Simulation summary

- free-standing α-PbO$_{2}$-type (Pbcn) SnO$_{2}$(100) slab with 6 cation layers, indices in the a, b, c = 4.7, 5.7, 5.2 Å setting, adsorbate-free: r²SCAN+rVV10 (remark: not checked against measurements) diagonal component of the surface stress tensor along the 5.23 Å cell edge (tension positive) -2.60 N/m, surface stress perpendicular to the 5.23 Å cell edge (tensile positive) -1.14 N/m, abs. shear surface stress (along the 5.23 Å cell axis) 0.00 N/m
- a free-standing (100) film of 6 cation layers cut from monoclinic (P21/c) ZrO2, with 2 HCl taken up on each face per 28 Å² cell: r²SCAN+rVV10 (remark: not checked against measurements) diagonal component of the surface stress tensor along the 5.23 Å cell edge (tension positive) -2.57 N/m, surface stress perpendicular to the 5.23 Å cell edge (tensile positive) 0.84 N/m, abs. shear surface stress (along the 5.23 Å cell axis) 0.00 N/m